Calculated properties

1. (In, Cl) co-doped anatase TiO2 (1 In_Ti + 1 Cl_O in 16 f.u.), lowest-energy configuration found, zero stress, SG Pm, ideal anatase axes a ≤ b, single-domain, 0 K, strain held fixed: DFT (PBEsol) (remark: the same calculation in r2SCAN+rVV10 missed its lab check; the cell is polar, so this may be a frozen ferroelectric's response) b-axis large-signal dielectric constant κ for a ±1 MV/cm field swing 90.3, P(1 MV/cm) − P(0) along b 7.90 μC/cm², stored energy density U under an electric field of 1 MV/cm along b 3.59 J/cm³